Br6GaTi (R-3, no. 148) | HSE06 | theoretical VBM–CBM gap: 0.0 eV